- AgTeCl3F3 (Fmm2): r2SCAN (remark: doubtful: the cell and its end members may not have kept one structure) energy of mixing from AgTeF6 and AgTeCl6 in the Fm-3m structure -3.325 meV/atom